Calculations on Y2Pd5Au in Pbam with r²SCAN yield a reflectance at a wavelength of 450 nm of 58 %, a reflectance at a wavelength of 550 nm of 55 %, a reflectance at a wavelength of 633 nm of 54 % and a reflectance at a wavelength of 650 nm of 54 %.
Calculations on Sb2AsSe in Cm with r2SCAN+rVV10 yield a reflectance at a wavelength of 450 nm of 61 %, a reflectance at a wavelength of 550 nm of 61 %, a reflectance at a wavelength of 633 nm of 59 % and a reflectance at a wavelength of 650 nm of 59 %.
With r2SCAN+rVV10, we obtain for Sn₄SbTe₃ in I4/mmm, No. 139 a reflectance at a wavelength of 450 nm of 75 %, a reflectance at a wavelength of 550 nm of 72 %, a reflectance at a wavelength of 633 nm of 75 % and a reflectance at a wavelength of 650 nm of 75 %.
Calculations on Ba₂₁Al₄₀ in P31m, No. 157 with r²SCAN yield a reflectance at a wavelength of 450 nm of 55 %, a reflectance at a wavelength of 550 nm of 54 %, a reflectance at a wavelength of 633 nm of 54 % and a reflectance at a wavelength of 650 nm of 54 %.